First-principles data

According to HSE06 hybrid DFT, corundum-type titanium sesquioxide has a theoretical band gap of 0.4 eV. Experiment gives it a band gap of 0.2 eV (corundum, 298 K). At the a search for hops corrected in HSE06 (with a learned potential, which alone relaxed some or all structures) level, Be₂CaN₂ in I4/mcm, No. 140 (ion: Li, by: interstitial, directions: 1) shows a migration barrier for interstitial Li along the easiest path, by HSE06 of 1.417 eV. At the r2SCAN meta-GGA level, DyIr2Si2 in I4/mmm shows a volume of 16 Å³/atom. At the r2SCAN+rVV10 level, V₃Ga₂O₈ in R-3m, No. 166 shows an energy of formation of -2.4 eV/atom. According to a search for hops corrected in HSE06 (with a learned potential, which alone relaxed some or all structures), spinel zinc chromite (remark: here with no correction for the supercell's size) has a migration barrier for O by vacancies in all three directions, by HSE06 of 1.96 eV. According to r2SCAN meta-GGA, the (101) facet of AlGaMgO₄ in Imma, No. 74 has a surface energy of 2.1 J/m2. At the r2SCAN meta-GGA level, Dy2FeCo2 in Immm shows a density of 9.33 g/cm³, an energy above competing phases of 33 meV/atom and a states at Fermi level of 0.64 per eV per atom. At the r2SCAN+rVV10 level, monoclinic germanium monoarsenide shows a volume of 24 Å³/atom. According to HSE06 hybrid DFT, AgLuSe₂ in P2₁2₁2₁, No. 19 has a theoretical band gap of 2.0 eV. According to an optimally tuned hybrid (PBE-based, with a spin-orbit correction), CdGa2SnO6 in R3 has a theoretical excess of the least direct gap over the band gap, by the optimally tuned hybrid of 0.06 eV. According to B3LYP, TlAg16Al8B7S32 in I-4 has a theoretical band gap with spin-orbit coupling of 2.86 eV, a density of 4.18 g/cm³ and an energy above competing phases of 90 meV/atom. At the r2SCAN+rVV10 level, DyKS₂ in R-3m, No. 166 (remark: 4f moments left out) shows a net moment of 0.0 μB/atom. According to r2SCAN meta-GGA, In₂ZnSiN₄ in I-42m, No. 121 has a density of 6.18 g/cm³, an energy above competing phases of 66 meV/atom and a cohesive energy of 4.23 eV/atom. At the r2SCAN meta-GGA level, HgSrSiSe₄ in Ama2, No. 40 shows an energy of formation of -1.0 eV/atom. At the r2SCAN meta-GGA level, a dilute Rh dopant in Ti₆C₅ in C2/m, No. 12 shows a heat of solution of Rh of 1.61 eV, a heat of solution of Rh at saturation of 2.33 eV and a change of volume by one atom of Rh of -1.4 Å³. At the r2SCAN meta-GGA level, Mg₂BaSi₂O₇ in C2/c, No. 15 shows a bulk modulus of 69 GPa.